DFT results

Within PBEsol on HSE06 geometries, the Si(C)-O(C) associate in 4H-SiC (4H polytype, charge +1, spin 1/2, on the hexagonal site of C and the quasi-cubic site of C, about Cs symmetry, nucleus: Si with 4 C at 1.86 to 1.90 Å, 3.1 Å from the atom with the most spin, mean of 2 alike) (remark: this charge is never the stable one; the isotropic part lacks core polarization) is found to have an isotropic part of the ²⁹Si hyperfine tensor of -18.8 MHz and an axial spin-dipolar term b of the ²⁹Si A-tensor (A∥ = a_iso + 2b) of -1.02 MHz.
Within HSE06, the H(i)-Ag(Si) associate in diamond cubic Si (charge 0, spin 1, about C3v symmetry, nucleus: Si with 4 Si at 2.33 to 2.36 Å, 2.33 Å from the atom with the most spin, mean of 6 alike) (remark: not fully relaxed; the isotropic part lacks core polarization) is found to have an isotropic part of the ²⁹Si hyperfine tensor of -0.91 MHz and an axial spin-dipolar term b of the ²⁹Si A-tensor (A∥ = a_iso + 2b) of -1.50 MHz.